Simulation summary

| Compound | Symmetry | System | Functional | Remark | ΔM_tot per vacancy [Bohr magnetons] |
|---|---|---|---|---|---|
| Ag2BeGeSe4 | I-4 | neutral Ag vacancy | DFT-r2SCAN | - | 0.00 |
| ThNb2O7 | Cmcm | neutral O vacancy defect | DFT-r2SCAN | - | 0.00 |
| tetragonal TmAgTe2 | - | neutral Te vacancy defect | r2SCAN+rVV10 | 4f moments left out | 0.00 |
| CaZnO2 | Pnma | neutral Zn vacancy | DFT-r2SCAN | - | 0.46 |
| Ti5ON4 | Immm | neutral N vacancy defect | DFT-r2SCAN | - | 0.00 |
| HgCd2S3 | Cc | neutral Hg vacancy defect | DFT-r2SCAN | - | 0.00 |
| AgCuZnSiTe4 | I-4 | neutral Cu vacancy defect | DFT-r2SCAN | - | 0.00 |
| LaCuOSe | P4/nmm | neutral La vacancy | DFT-r2SCAN | - | 0.00 |
| magnesiochromite (magnesium chromite) | - | neutral Cr vacancy defect | DFT-r2SCAN | - | 4 |
| ZnBeTe2 | I-42d | neutral Te vacancy | r2SCAN+rVV10 | - | 0.00 |
| In3AlO6 | Ia-3 | neutral O vacancy defect | DFT-r2SCAN | - | 0.00 |
| PrThRh2 | Amm2 | neutral Pr vacancy defect | DFT-r2SCAN | 4f moments left out | 0.00 |
| bismuth germanate | I-43d | neutral O vacancy defect | DFT-r2SCAN | - | 0.00 |
| B2 PdBe | Pm-3m | neutral Pd vacancy defect | DFT (LDA) | - | 0.00 |
| BaYCuTe3 | Cmcm | neutral Te vacancy defect | r2SCAN+rVV10 | - | 0.00 |
| Pt8Al | I4/mmm | neutral Pt vacancy defect | DFT-r2SCAN | - | 0.00 |